Computed values

formula  system  method  remark  Arrhenius activation energy of the reaction from the adsorbed state (250 °C) [eV]  log10 of the rate constant of the reaction from the adsorbed state in s⁻¹ (250 °C)  log10 of the reverse rate constant in s⁻¹ (250 °C)  log10 of the reaction probability per collision (250 °C)
amorphous SiO₂ with 4.1 OH/nm²  reaction OH* + FC6H4NH2 → C6H5FN* + H2O, surface cell area 1.45 nm², p = 10 Pa  transition-state theory on rev-vdW-DF2//r²SCAN+rVV10  this method missed its lab check on sticking probabilities; one patch of a glass that a learned potential made; the slab has a lower form  1.49  -1.7  4.3  -10.6